DFT results

formula; symmetry; system; functional; remark; result
cobalt monosilicide; P213; Ar-on-Co substitution (Ar(Co)); DFT-r2SCAN; not checked against measurements; "relative formation energy of Ar (most stable site = 0) under extreme Co-rich conditions, at which a native defect forms at no energy cost 3.07 eV; relative formation energy of Ar (most stable site = 0) under extreme Si-rich conditions, at which a native defect forms at no energy cost 0.00 eV; defect formation energy relative to the lowest-energy Ar site, with chemical potentials halfway between their extremes 1.39 eV"
scandium trialuminide; Pm-3m; Ar-on-Sc substitution (Ar(Sc)); DFT-PBEsol; not checked against measurements; "relative formation energy of Ar (most stable site = 0) under extreme Al-rich conditions, at which a native defect forms at no energy cost 0.00 eV; relative formation energy of Ar (most stable site = 0) under extreme Sc-rich conditions, at which a native defect forms at no energy cost 1.27 eV; defect formation energy relative to the lowest-energy Ar site, with chemical potentials halfway between their extremes 0.00 eV"
CoSi2; Fm-3m; Ar on Co's site; RPBE; not checked against measurements; "relative formation energy of Ar (most stable site = 0) under extreme Co-rich conditions, at which a native defect forms at no energy cost 0.02 eV; relative formation energy of Ar (most stable site = 0) under extreme Si-rich conditions, at which a native defect forms at no energy cost 0.00 eV; defect formation energy relative to the lowest-energy Ar site, with chemical potentials halfway between their extremes 0.00 eV"
nickel monoaluminide; Pm-3m; Ar-on-Al substitution (Ar(Al)); RPBE; not checked against measurements; "relative formation energy of Ar (most stable site = 0) under extreme Ni-rich conditions, at which a native defect forms at no energy cost 0.00 eV; relative formation energy of Ar (most stable site = 0) under extreme Al-rich conditions, at which a native defect forms at no energy cost 0.77 eV; defect formation energy relative to the lowest-energy Ar site, with chemical potentials halfway between their extremes 0.00 eV"
titanium disilicide; Fddd; off-center Ar on the Ti site, a shortest, b intermediate, c longest; DFT-PBEsol; "not checked against measurements; a host atom left its site as it relaxed"; "relative formation energy of Ar (most stable site = 0) under extreme Ti-rich conditions, at which a native defect forms at no energy cost 4.23 eV; relative formation energy of Ar (most stable site = 0) under extreme Si-rich conditions, at which a native defect forms at no energy cost 0.00 eV; defect formation energy relative to the lowest-energy Ar site, with chemical potentials halfway between their extremes 1.59 eV"